DFT results

Cl adatom on free-standing monolayer 2H-MoS2 by rev-vdW-DF2 (remark: not checked against measurements) -> neutral-state formation energy with gaseous Cl2 as the reference phase 0.43 eV
Ru on S's site in free-standing monolayer 2H-WS2 by rev-vdW-DF2 (remark: not checked against measurements) -> formation energy when neutral (from hcp Ru and α-S) 5.12 eV
W-for-Pt substitution in a freestanding 1T-phase PtSe2 monolayer by hybrid DFT (HSE06) (remark: a hybrid suits the metal reservoir poorly; a lower bound, as the guest's own compounds aren't counted; not checked against measurements) -> defect formation energy in the neutral charge state, Pt-rich limit, bulk bcc W as the W reservoir 1.47 eV, defect formation energy in the neutral charge state, Se-rich limit, bulk bcc W as the W reservoir -0.08 eV
pair of adjacent Se vacancies in the same atomic plane of a freestanding 2H-MoSe2 monolayer by rev-vdW-DF2 (remark: not checked against measurements) -> neutral defect formation energy relative to bulk Se 5.24 eV, formation energy of the neutral defect under Mo-rich conditions 3.39 eV, formation energy of the neutral defect under Se-rich conditions 5.24 eV
C_N in free-standing monolayer β-ZrNCl by r2SCAN+rVV10 (remark: not checked against measurements) -> formation energy when neutral (from graphite and N2 gas) 4.37 eV
S atom occupying the N lattice site of a freestanding h-BN single layer by hybrid DFT (HSE06) (remark: depends on the cell's size; not checked against measurements) -> formation energy when neutral (from α-S and N2 gas) 4.93 eV
Sn-for-S substitution in a freestanding 1T-phase SnS2 monolayer by rev-vdW-DF2 (remark: not checked against measurements) -> formation energy when neutral (from α-Sn and α-S) 1.30 eV, formation energy of the neutral defect under Sn-rich conditions 0.75 eV, formation energy of the neutral defect under S-rich conditions 2.41 eV
C on Se's site beside a vacancy of Se in the same plane in free-standing monolayer 2H-WSe2 by r2SCAN+rVV10 (remark: not checked against measurements) -> formation energy when neutral (from graphite and solid Se) 6.03 eV